Computed values

## Ag2NiSn (Pmn21), (100) surface, 6.8 Å film
PBEsol results
density of states within about 0.2 eV of the Fermi level: 0.567 states/eV per atom

## L10 FeNi (P4/mmm), (110) surface, 7.0 Å film
PBEsol results
density of states within about 0.2 eV of the Fermi level: 1.079 states/eV per atom
spin polarisation near the Fermi level: -66.79 %
largest spin moment on one atom: 2.901 μB

## CoCuSi4 (R-3m), (11-20) surface, 3.8 Å film
PBE results
remark: doubtful
density of states within about 0.2 eV of the Fermi level: 0.386 states/eV per atom

## Mo (Im-3m), (111) surface, 12.8 Å film
PBE results
density of states within about 0.2 eV of the Fermi level: 0.850 states/eV per atom